First-principles data

Compound & Case & Method & Remark & r(Ru···Cl) of the scissile bond in the transition structure [Å] & Absolute value of the transition-state imaginary frequency, frozen slab [cm-1] & net charge on the adsorbate at the saddle point (Bader partitioning) [e] & E$_{ZPE}$(TS) − E$_{ZPE}$(IS) [eV] \\
\hline
the reaction RuCl4* → RuCl3* + Cl* on Al-terminated RuAl(100) precovered with 22.3 Ru per nm² & 1.07 nm² cell & rev-vdW-DF2 & the layer has a lower arrangement that the search missed; the program warned about an electronic state; the layer rearranges into a lower form than its reference; the layer is metastable & 2.92 & 83 & -1.33 & -0.02 \\